the gas-phase protolysis BI(CH3)2 + HI → BI2CH3 + CH4 | ωB97X-D3(BJ) | distance between the newly bonded B and I atoms in the first product: 2.11 Å | Mayer bond order between the newly bonded B and I atoms in the first product: 1.31 | net atomic charge of B in the first product by Hirshfeld partitioning: 0.09 e | newly formed H–C bond distance in product 2: 1.10 Å | MBO(H–C) for the new bond in the second product: 1.00